Computed values

Na3Sc3SnO8 (R-3m) was studied in r²SCAN, where its mean atomic volume equals 12.6 Å³ per atom.

Within r²SCAN, trigonal SrNbSbO6 (#163) is found to have a ratio of bulk modulus to shear modulus of 2.24, a speed of sound (longitudinal) of 5.58 km/s, a shear sound velocity of 2.96 km/s, an average sound velocity of 3.30 km/s, a θ_D of 403 K and a κ_min of 1.1 W m-1 K-1.